{"compound": "Sc2Ir5B2P", "space_group": "P4/mbm", "method": "r²SCAN", "unscreened plasma energy of free electrons [eV]": 3.95, "least unscreened plasma energy over polarisations [eV]": 2.44, "lowest plasmon [eV]": 21.90, "sunlight absorbed by an opaque piece [%]": 47, "daylight through a 10 nm film [%]": 19, "width of hyperbolic range [eV]": 0.00}
{"compound": "Zn₄AuY", "space_group": "Cmcm, no. 63", "method": "r²SCAN", "unscreened plasma energy of free electrons [eV]": 4.98, "least unscreened plasma energy over polarisations [eV]": 4.10, "lowest plasmon [eV]": 13.02, "plasmonic quality −ε1/ε2 at 633 nm": 0.93, "sunlight absorbed by an opaque piece [%]": 29, "daylight through a 10 nm film [%]": 29}
{"compound": "Ga₄Zn₃NiSr₂", "space_group": "P-4m2, no. 115", "method": "r²SCAN", "unscreened plasma energy of free electrons [eV]": 5.36, "least unscreened plasma energy over polarisations [eV]": 3.85, "lowest plasmon [eV]": 12.43, "plasmonic quality −ε1/ε2 at 633 nm": 0.77, "sunlight absorbed by an opaque piece [%]": 34, "daylight through a 10 nm film [%]": 33}
{"compound": "AgMg₂", "space_group": "P-62m, no. 189", "method": "r²SCAN", "unscreened plasma energy of free electrons [eV]": 6.46, "least unscreened plasma energy over polarisations [eV]": 5.63, "lowest plasmon [eV]": 9.73, "plasmonic quality −ε1/ε2 at 633 nm": 0.81, "sunlight absorbed by an opaque piece [%]": 18, "daylight through a 10 nm film [%]": 18}
{"compound": "NbInS₂", "space_group": "P-6m2, no. 187", "method": "r²SCAN", "unscreened plasma energy of free electrons [eV]": 3.12, "least unscreened plasma energy over polarisations [eV]": 2.59, "lowest plasmon [eV]": 19.43, "sunlight absorbed by an opaque piece [%]": 52, "daylight through a 10 nm film [%]": 42, "width of hyperbolic range [eV]": 0.24}
{"compound": "La3Cu4Ga4", "space_group": "Immm", "method": "r²SCAN", "unscreened plasma energy of free electrons [eV]": 3.73, "least unscreened plasma energy over polarisations [eV]": 2.85, "lowest plasmon [eV]": 12.85, "plasmonic quality −ε1/ε2 at 633 nm": 0.40, "sunlight absorbed by an opaque piece [%]": 40, "daylight through a 10 nm film [%]": 39}
{"compound": "Ir₃CoZr₂Si₄", "space_group": "P-4m2, no. 115", "method": "r²SCAN", "unscreened plasma energy of free electrons [eV]": 3.74, "least unscreened plasma energy over polarisations [eV]": 2.96, "lowest plasmon [eV]": 21.42, "sunlight absorbed by an opaque piece [%]": 45, "daylight through a 10 nm film [%]": 24, "width of hyperbolic range [eV]": 0.00}
{"compound": "AlRh₂Sc", "space_group": "P4/mmm, no. 123", "method": "r²SCAN", "unscreened plasma energy of free electrons [eV]": 3.02, "least unscreened plasma energy over polarisations [eV]": 2.54, "lowest plasmon [eV]": 15.30, "sunlight absorbed by an opaque piece [%]": 45, "daylight through a 10 nm film [%]": 28, "width of hyperbolic range [eV]": 0.00}